According to r2SCAN+rVV10//rev-vdW-DF2, the reaction Al(N(CH3)2)3* → Al(N(CH3)2)2* + N(CH3)2* on Al/Ni-terminated NiAl(110) precovered with 2.4 Me-amd per nm² (1.64 nm² cell, Me-amd: N,N'-dimethylacetamidinate) (remark: the same calculation in rev-vdW-DF2 missed its lab check on clean surfaces' barriers; the saddle has no imaginary mode on a rigid slab) has an activation barrier from the adsorbed reactant of 0.90 eV and an energy of the transition state less that on the clean surface, both relative to the gas of 1.05 eV.